We ran DFT-PBEsol on MnSb (P63/mmc) (started as P63/mmc) and found that its near-Fermi-level density of states (DOS, window half-width ≈ 0.4 eV) is 0.820 states/eV per atom, its DOS spin polarization near E_F is -30.87 % and its maximum atom-resolved spin moment is 2.884 μB. In the lab, it shows an ordered moment of 3.3 μB (NiAs type, powder, for Mn, 293 K, magnetic form factor extrapolated to zero scattering vector, neutron diffraction).

When BaHfO7V2 (Imma) is calculated with DFT-PBEsol, the near-Fermi-level density of states (DOS, window half-width ≈ 0.4 eV) is 0.339 states/eV per atom, the DOS spin polarization near E_F is 81.04 % and the maximum atom-resolved spin moment is 1.070 μB.

When CuAl2-type iron distannide (ISPIN = 1) is calculated with rSCAN, the near-Fermi-level density of states (DOS, window half-width ≈ 0.4 eV) is 1.094 states/eV per atom.

We ran DFT-PBE on CGe8Si7 (Cm) (uniaxial strain ∥ [001]: -2.4%, transverse dimensions constant) and found that its near-Fermi-level density of states (DOS, window half-width ≈ 0.4 eV) is 0.077 states/eV per atom.